Simulation summary

We ran N12 on orthorhombic ordered Al0.25Ga0.75N in Amm2 and found that its m_e* is 0.25 m_0.
When trigonal elemental selenium is calculated with mBJ, the m_e* is 0.42 m_0.
When SrSnN2O8 in C2/m is calculated with vdW-DF, the m_e* is 0.73 m_0.
When triclinic C10H12As2O8S2 in P-1 is calculated with r²SCAN+D3(BJ), the m_e* is 1.42 m_0.
When hexagonal BiK4Na2P in P-6m2 is calculated with r2SCAN, the m_e* is 0.12 m_0.
We ran r2SCAN on C6H22Br4N2Sn in P-1 (at 3 GPa) and found that its m_e* is 1.08 m_0.
When trigonal IKNiO6 in P312 is calculated with PBEsol (remark: doubtful: two programs disagree under PBEsol), the m_e* is 3.47 m_0.
When hexagonal CCaFO3Rb in P-6m2 is calculated with r2SCAN, the m_e* is 0.57 m_0.
We ran r2SCAN on monoclinic Al7As6GaP2 in Pm (+1% biaxial strain in the (100) plane) and found that its m_e* is 0.39 m_0.
When orthorhombic CaGa2Se2Te2 in Cccm (+3.6% biaxial strain in the (001) plane, other dimensions held) is calculated with HSE06, the m_e* is 0.37 m_0.
When monoclinic CdPb4STe6Zn2 in Cm is calculated with PBEsol, the m_e* is 0.37 m_0.
When monoclinic AlLa2O6Sc in C2/m is calculated with WC, the m_e* is 0.88 m_0.
When rhombohedral sodium trichloride (NaCl3) in R-3m (-0.5% uniaxial strain along [1-100]) is calculated with HSE06, the m_e* is 0.73 m_0.
We ran MS0 on tetragonal ordered Mg0.5Cd0.5S in P-4m2 and found that its m_e* is 0.25 m_0.
When tetragonal ordered Hf0.75Zr0.25O2 in P-4m2 is calculated with SCAN, the m_e* is 1.02 m_0.
When delafossite CuO2Y in R-3m is calculated with HSE06, the m_e* is 0.67 m_0.